Calculated properties

bare (111) slab of bixbyite-phase In₂O₃, surface In atom (bonded to 5 O, and to N of the adsorbate; 1.2 Å below the adsorbate-free surface's top heavy atom) beside intact adsorbed pyridine, 0.56 nm⁻² coverage | HSE06 ΔSCF on r2SCAN+rVV10 geometries (remark: its calibration, in a metal, may not carry over) | In 3d5/2 core-level binding energy (CLBE, from the surface's pre-adsorption vacuum level, aligned to one measured peak): 449.61 eV
bare (110) face of InP, surface In atom (bonded to 3 P, and to N of the adsorbate; 0.1 Å below the adsorbate-free surface's top heavy atom) beside the adsorbed product of the step Ti(NMe2)4 → Ti(NMe2)3* + NMe2*, 0.68 nm⁻² coverage | r2SCAN ΔSCF on r2SCAN+rVV10 geometries (remark: its lab check passed, but had no case like this; its calibration, in a metal, may not carry over; the product may have lower forms) | In 3d5/2 core-level binding energy (CLBE, from the surface's pre-adsorption vacuum level, aligned to one measured peak): 448.92 eV